## BaSr2GaO4F [I4/mcm], (100) surface, ending in Sr over 2 O, from the bulk band edges
DFT (r2SCAN) results
electron affinity: -0.3 eV

## Sr$_{2}$Zr$_{7}$O$_{16}$(11$\bar{2}$3) [R$\bar{3}$], terminated by 2 O over 3 O, from the bulk band edges
DFT (r2SCAN) results
electron affinity: 2.0 eV

## PbFCl-type yttrium sulfofluoride(001), terminated by S over Y, from the bulk band edges
hybrid DFT (HSE06) results
electron affinity: 5.0 eV

## Mg$_{3}$NF$_{3}$(210) [Pm$\bar{3}$m], terminated by half a layer of MgF$_{2}$ over Mg$_{2}$NF, from the bulk band edges
hybrid DFT (HSE06) results
electron affinity: 1.0 eV

## rubidium tetraiodozincate(010) [P2$_{1}$/m], terminated by I over Rb$_{2}$ZnI$_{2}$, from the bulk band edges
r2SCAN+rVV10 results
electron affinity: 2.6 eV

## GeTe2 [I-42d], (101) surface, ending in half a plane of Te over Te and Ge, from the bulk band edges
r2SCAN+rVV10 results
electron affinity: 4.5 eV

## Pb$_{3}$SnTe$_{4}$(210) [Pm$\bar{3}$m], terminated by PbSnTe$_{2}$ over Pb$_{2}$Te$_{2}$, from the bulk band edges
r2SCAN+rVV10 results
electron affinity: 3.8 eV

## MgBe$_{2}$Se$_{3}$(010) [Cc], terminated by MgBeSe over Se, from the bulk band edges
DFT (r2SCAN) results
electron affinity: 2.9 eV

## ZnGa$_{2}$GeN$_{4}$(110) [I$\bar{4}$2m], terminated by ZnGeN$_{2}$ over N, from the bulk band edges
hybrid DFT (HSE06) results
electron affinity: 3.6 eV

## Sr$_{3}$ScSb$_{3}$(100) [P2$_{1}$/c], terminated by SrSb over Sr, from the bulk band edges
hybrid DFT (HSE06) results
electron affinity: 2.6 eV

## Sr2CuAgAs2 [P-6m2], (10-12) surface, ending in CuAs over 2 Sr, from the bulk band edges
hybrid DFT (HSE06) results
electron affinity: 2.6 eV

## Sr$_{2}$Ca$_{2}$P$_{2}$O(101) [I4/mmm], terminated by Sr over P, from the bulk band edges
DFT (r2SCAN) results
electron affinity: 1.2 eV